Computed values

PBEsol predicts that the (010) Y3CoTe surface [P21/m, #11] (9.7 Å film) has a work function of 3.10 eV.

vdW-DF2 gives the (100) Pt4Sn surface [I4/m, #87] (9.4 Å film) a work function of 5.12 eV.